Computed values

ωB97X-D3(BJ) run on gas-phase protolysis NiCp2 + HBr → NiCpBr + CpH finished: new Ni–Br bond length in the first product = 2.23 Å, Mayer bond order of the new Ni-Br bond in the first product = 1.03, Hirshfeld charge of Ni in the first product = 0.23 e, new H–C bond length in the second product = 1.11 Å, Mayer bond order (MBO) of the newly formed H–C bond in the second product = 0.92